Q: What does GGA-PBEsol give for NiCoGeSi (#31)?
A: The calculated density is 7.414 g/cm3, the average nearest-neighbour interatomic distance is 2.284 angstrom, the a-axis length is 3.206 angstrom, the b-axis lattice constant is 5.269 angstrom, the length of lattice vector c is 5.790 angstrom and the average of the 10 shortest interatomic distances from the Co site is 2.501 angstrom.

Task: estimate the PET-OMat-S (machine-learned potential) result for Cs2TlNiF6 (Fm-3m).
Answer: mean atomic volume 18.3 A^3/atom

Task: estimate the MACE-MPA-0 (machine-learned potential) result for ordered Sn0.75Ge0.25O2 (#12) (-1.5% strain applied along the [100] axis).
Answer: strain energy 1.139 meV per atom and uniaxial stress (tension positive) -2.018 GPa

Q: What does DFT-LDA give for a 2D sheet of Sn3CdO4 (remark: doubtful)?
A: The directionally averaged hole effective mass (harmonic mean) is 3.394 mₑ.

Q: What does DFT-LDA give for ReSnS2Se2 (#156)?
A: The average DOS within approximately ±0.2 eV of the Fermi level is 0.516 states/eV per atom, the spin polarisation of the electronic states near the Fermi level is 28.14 % and the maximum local spin moment is 0.667 μ_B.

Q: What does PET-OMat-S+D3(BJ) (machine-learned potential) give for Ta2Nb2BaO11 (#166)?
A: The VRH shear modulus G is 36.64 GPa, the Young's modulus (Voigt–Reuss–Hill average) is 96.16 GPa, the C11 is 154.0 GPa, the C12 is 85.74 GPa, the C13 is 51.25 GPa and the C33 is 108.5 GPa.

Task: estimate the SevenNet-0 (machine-learned potential) result for BiKO2 (#166).
Answer: C44 24.00 GPa, Poisson's ratio (Hill) 0.271, longitudinal sound velocity vl (polycrystalline) 3.910 km/s, vt (polycrystal) 2.193 km/s and elastic Debye temperature θD 277.1 K

Q: What does HSE06@PBE give for TlNaSb2Se4 (#12) (+2% axial strain along [001] at fixed cross-section)?
A: The calculated lowest direct bandgap is 1.002 eV.

Task: estimate the GGA-PBEsol result for Al2NP (R3m).
Answer: lowest zone-center optical phonon frequency (negative if imaginary) 147.3 1/cm

Task: estimate the r²SCAN result for wurtzite MgSe (P63mc).
Answer: lowest zone-center optical phonon frequency (negative if imaginary) 60.25 1/cm, average ε∞ 4.235, directionally averaged long-wavelength refractive index 2.058 and Δn (ne − no) 0.024
As measured, MgSe (phase not stated) has a refractive index of 2.44 (at 589 nm). As measured, MgSe (rock salt, Fm-3m) has an electronic permittivity of 5.9.

Q: What does LAK give for InGa (Aem2) (+2.4% uniaxial strain along [001])?
A: The average DOS within approximately ±0.2 eV of the Fermi level is 0.189 states/eV per atom.

Task: estimate the PBE+D3(BJ) result for TaNBr (#164) (+3% biaxial strain parallel to (0001)).
Answer: average DOS within approximately ±0.4 eV of the Fermi level 0.542 states/eV per atom, strain energy 30.55 meV per atom and avg. in-plane stress (+ = tension) 8.905 GPa